PET-OMat-S (machine-learned potential) run on (111)-oriented L12 ZrIr3 surface, 9.2 Å film finished: surface energy = 2.12 J/m²
r2SCAN+rVV10 run on TaC (F-43m), (110) surface, 13.6 Å film finished: density of states within about 0.2 eV of the Fermi level = 0.316 states/eV per atom
GGA-PBE run on wurtzite GaSb (P63mc), (11-20) surface, 4.4 Å film finished: mean distance to the nearest neighbour = 2.635 Å, distance between the film's outermost nuclei = 2.732 Å, shortest distance between two atoms = 2.635 Å
SevenNet-l3i5 (machine-learned potential) run on Co4SiGe (P21/m), (010) surface, 5.6 Å film finished: surface energy = 2.01 J/m²